Simulation summary

bare Mo(110) surface, reaction HexSH → C6H13* + S* + H* (in which further bonds part too; HexSH = hexanethiol), surface cell area 1.12 nm²
functional: r2SCAN+rVV10
remark: crowded by its periodic images
Bader charge of the reacting C atom at the transition state: -0.20 e
Bader charge of the reacting S atom at the transition state: -0.53 e

bare Ru(0001) surface, reaction Hf(NMe2)4 → C8H23HfN4* + H* (by C-H scission; Hf(NMe2)4 = tetrakis(dimethylamido)hafnium) at a full inhibitor layer of C6H6 (bound by C6H6 → C6H6*; 2.5 per nm²), less one molecule per cell,, surface cell area 1.57 nm²
functional: r2SCAN+rVV10
remark: an unconfirmed saddle; the inhibitors move aside, over an unknown barrier
Bader charge of the reacting C atom at the transition state: 0.31 e
Bader charge of the reacting H atom at the transition state: -0.11 e

bare Cu(111), reaction Hf(NMe2)4 → C8H23HfN4* + H* (by C-H scission; Hf(NMe2)4 = tetrakis(dimethylamido)hafnium) at a full inhibitor layer of (dimethylamino)dimethyl(octyl)silane (bound by SiMe2(nOct)(NMe2) → SiC12H28N* + ½ H2; 1.3 per nm²), less one molecule per cell,, 1.48 nm² cell
functional: r2SCAN+rVV10
Bader charge of the reacting C atom at the transition state: 0.60 e
Bader charge of the reacting H atom at the transition state: -0.26 e

bare W(110), reaction Ru(tmm)(CO)3 → C7H5O3Ru* + H* (by C-H scission; Ru(tmm)(CO)3 = tricarbonyl(trimethylenemethane)ruthenium) at a full inhibitor layer of acetic acid (bound by AcOH → C2H3O2* + ½ H2; 7.4 per nm²), less one molecule per cell,, 1.48 nm² cell
functional: r2SCAN+rVV10
Bader charge of the reacting C atom at the transition state: -0.35 e
Bader charge of the reacting H atom at the transition state: -0.23 e

α-cristobalite SiO2(101) terminated by 4.9 non-geminal single silanol groups per nm², reaction O-Ta(NMe2)4* + H → O-Ta(NMe2)3(NMeCH2)* + H2 (hydrogen abstraction by a radical; following O-H* + Ta(NMe2)5 → O-Ta(NMe2)4* + HNMe2; the grafted Ta is bonded to one O of the surface), 1.63 nm² supercell
functional: r2SCAN+rVV10
Bader charge of the reacting C atom at the transition state: 0.35 e

4H-SiC(11-20) that is otherwise covered with H, reaction PH2* → PH* + H* (decomposition of an adsorbed fragment; the group's H moves to a surface C atom that is bonded to its site) at two bonded surface atoms (Si-PH2 and bare C), 1.07 nm² supercell
functional: r2SCAN+rVV10
Bader charge of the reacting C atom at the transition state: -2.29 e
Bader charge of the reacting P atom at the transition state: 0.03 e
Bader charge of the reacting H atom at the transition state: 0.00 e